First-principles data

Q: What does PBEsol ΔSCF on r2SCAN+rVV10 geometries give for a surface O atom (bonded to Si, and to Si of the adsorbate; 0.4 Å below the adsorbate-free surface's top heavy atom) beside the adsorbed product of the step O-SiHCl2* + H2O → O-SiHCl(OH)* + HCl (earlier: SiHCl3 binds at O-H and loses Cl as HCl) on non-crystalline SiO2 carrying 4.1 OH per nm² of surface (surface concentration Γ = 0.69 nm⁻²) (remark: its lab check passed, but had no case like this; one small patch, and a learned potential made the glass; the surface is metastable, as it has a lower form; the product may have lower forms)?
A: The core-level O 1s binding energy (from the vacuum level of the adsorbate-free surface, calibrated to one measured line) is 538.27 eV and the core-level O 1s binding-energy shift (relative to the substrate's own line) is 0.10 eV.